DFT results

We ran PBEsol on Ge5 N8 Si1 [I-4] and found that its CBM effective mass is 0.25 m₀.